DFT results

At the HSE06 level, a Si atom (bonded to 1 O at 1.64 Å and 3 Si at 2.35 to 2.41 Å; bonded to the added O; 1.3 Å into the Si from the interface) at a Si dangling bond (backed by three Si) with added OH (charge 0; 0.1 Å into the Si from the interface) in a stack of nitrided SiO2/Si(001) (remark: one small model of the interface) shows an IAO partial charge on Si in the ground state of 0.59 e.